{"formula": "C15H14O2S", "sg": "P-1", "xc": "r2SCAN+rVV10", "effective hole mass along a direction 4° from the a axis [m0]": 3.1, "effective hole mass at 4 degrees from the direction perpendicular to the a–c plane [m0]": 22, "hole effective mass at 3° from the c axis [m0]": 41}
{"formula": "RbKB₂Br₈", "sg": "R3̄", "xc": "r2SCAN+rVV10", "m* of holes parallel to the (001) plane [m0]": 5.9, "hole effective mass along c [m0]": 3.5}
{"formula": "FrCuS", "sg": "Cmcm", "xc": "r2SCAN+rVV10", "hole effective mass along c [m0]": 0.25, "m*_h,a [m0]": 4.8, "m_h* (∥ b) [m0]": 18}
{"formula": "Rb₂CdZnP₂", "sg": "P6̄m2", "xc": "r2SCAN+rVV10", "m* of holes parallel to the (001) plane [m0]": 0.28}
{"formula": "K4UO5", "sg": "P-1", "xc": "r2SCAN meta-GGA", "effective hole mass at 20 degrees from the direction perpendicular to the a–c plane [m0]": 4.7, "hole effective mass at 28° from [101] [m0]": 16, "hole effective mass at 18° from [101̄] [m0]": 42}
{"formula": "SrGaO(BO₃)", "sg": "Pbam", "xc": "r2SCAN meta-GGA", "m_h* (∥ b) [m0]": 3.3, "hole effective mass along c [m0]": 4.5, "m*_h,a [m0]": 11}
{"formula": "MoOCl₃", "sg": "P2₁/c", "xc": "r2SCAN+U+rVV10", "hole effective mass at 7° from the c axis [m0]": 3.7, "hole effective mass at 7° from the normal to the bc plane [m0]": 22}
{"formula": "TiAt₂Br", "sg": "Amm2", "xc": "r2SCAN+rVV10", "m*_h,a [m0]": 0.77, "hole effective mass along c [m0]": 4.5, "m_h* (∥ b) [m0]": 14}
{"formula": "Na₃Li₃CoBr₈", "sg": "R3̄m", "xc": "r2SCAN+U+rVV10", "m* of holes parallel to the (001) plane [m0]": 1.9, "hole effective mass along c [m0]": 3.6}
{"formula": "Th3PuO8", "sg": "R-3m", "xc": "r2SCAN meta-GGA", "m* of holes parallel to the (001) plane [m0]": 12}
{"formula": "Tl2HgPuS4", "sg": "P2/m", "xc": "r2SCAN+rVV10", "hole effective mass at 6° from [101] [m0]": 0.30, "m_h* (∥ b) [m0]": 0.56, "hole effective mass at 14° from [101̄] [m0]": 3.9}
{"formula": "Ca₃Cu₂Ni(PO₄)₄", "sg": "P2₁", "xc": "r2SCAN+U", "m_h* (∥ b) [m0]": 1.8}